Y2WCo2 in Immm, orthorhombic by PET-OMat-S (machine-learned potential) => atomic volume 18.8 Å^3/atom
PbS in I4/mmm by rev-vdW-DF2 => ΔH_f -0.58 eV per atom; vs expt.: PbS (Fm-3m): formation enthalpy = -100 kJ/mol (298 K)
MgTiFe4 in F-43m, cubic by r²SCAN+rVV10 (remark: doubtful) => atomic volume 13.5 Å^3/atom
indium bismuthide (InBi) in P4/nmm, tetragonal, biaxially strained by -3.6% in the (100) plane by HSE06 hybrid DFT => electronic DOS in a window of about ±0.2 eV centered on the Fermi energy 0.170 states/eV per atom
Hf4N5 in C2/m, monoclinic by optB88-vdW => computed electronic band gap 0.00 eV
Ag6Cu in R-3, rhombohedral by AM05 => electronic DOS in a window of about ±0.2 eV centered on the Fermi energy 0.264 states/eV per atom
TiRuRhAl in F-43m, cubic, +2.4% (110) biaxial strain, out-of-plane dimension fixed by r2SCAN meta-GGA => electronic DOS in a window of about ±0.2 eV centered on the Fermi energy 0.059 states/eV per atom, total energy per atom referenced to zero strain 23.95 meV per atom, mean in-plane stress (negative in compression) 11.36 GPa
Hf2NbTe6 in P-31c by MS-PBEl => computed electronic band gap 0.00 eV
CuCoGe in P-62m by PET-OMat-S (machine-learned potential) => elastic stiffness constant C44 67.86 GPa, Voigt-Reuss-Hill Poisson ratio ν_VRH 0.362, longitudinal wave speed c_L in a polycrystal 4.906 km/s, aggregate shear-wave velocity V_S 2.281 km/s, Debye temperature from elastic constants 327.3 K
Cu2Au3Ge in Cmmm by HSE06 hybrid DFT (remark: doubtful: it relaxed to a cell whose proportions differ from the given one's by over 8%) => computed electronic band gap 0.00 eV
Zr2SnS6 in P-3m1, trigonal, biaxially strained by -2.4% in the (0001) plane by AK13 => computed direct band gap 2.028 eV
InGaAlP3 in P3m1, trigonal by PET-MAD-S 1.6 (machine-learned potential) => lowest zone-center optical phonon frequency (negative if imaginary) 61.47 cm-1